{"compound": "YPtSb", "space_group": "F-43m", "system": "type: PbFCl", "method": "PBEsol", "ΔE (PbFCl-type phase − this phase) [meV per atom]": 238}
{"compound": "half-Heusler ZrPdSn", "method": "r2SCAN", "ΔE (PbFCl-type phase − this phase) [meV per atom]": 170}
{"compound": "half-Heusler YPdSb", "space_group": "F-43m", "method": "r2SCAN", "ΔE (PbFCl-type phase − this phase) [meV per atom]": 113}
{"compound": "cubic CoScTe", "space_group": "No. 216", "method": "r2SCAN", "ΔE (PbFCl-type phase − this phase) [meV per atom]": 193}
{"compound": "MgPtBi", "space_group": "F-43m", "method": "r2SCAN", "ΔE (PbFCl-type phase − this phase) [meV per atom]": 139}
{"compound": "cubic ScRhTe", "space_group": "No. 216", "method": "r2SCAN", "ΔE (PbFCl-type phase − this phase) [meV per atom]": 220}